* single Cu adatom on Al(111) with Ta in a quarter of its top layer: r2SCAN+rVV10 (remark: the added element's arrangement is assumed) nearest-neighbor Al distance at the saddle point of the minimum-barrier hop 2.33 Å, saddle-point height over the outermost atom of the clean surface, lowest-energy hopping path 1.62 Å, magnitude of the adatom's Hirshfeld magnetic moment (spin only) at the easiest hop's transition state 0.00 μ_B